Ga₂O₈Sr₃Ti (Pm, #6) was studied in DFT-HSE06, where its calculated minimum direct band gap equals 4.55 eV.